{"formula": "amorphous HfO2 with 6.7 OH groups/nm²", "case": "surface O atom (bonded to 2 Hf, and to Zn of the adsorbate; 1.0 Å below the adsorbate-free surface's top heavy atom) beside the adsorbed product of the step O-H* + ZnEt2 → O-ZnEt* + C2H6, 0.84 nm⁻² coverage", "xc": "PBEsol ΔSCF on r2SCAN+rVV10 geometries", "remark": "its lab check passed, but had no case like this; one small patch, and a learned potential made the glass; the product may have lower forms", "O 1s binding energy (referenced to the vacuum level of the adsorbate-free surface, calibrated to one measured line) [eV]": 534.67, "O 1s binding energy shift relative to the substrate peak [eV]": 0.16}